optB88-vdW//rev-vdW-DF2 gives the reaction CH2N* → CH2* + N* on Si-terminated ZrSi2(021) (axes c < a < b) (remark: not checked against measurements) a reaction energy with each species adsorbed separately of -0.57 eV.
PBEsol ΔSCF on r2SCAN geometries gives interstitial H in 2H-WS2 in P63/mmc (2H polytype, at the measured lattice, charge +1, atom: W with 1 H at 1.85 Å and 6 S at 2.39 to 2.44 Å, 1.9 Å from the defect) (remark: such values missed their lab check, which had only other elements) a ΔBE(W 4f) vs. defect-free bulk of 0.78 eV.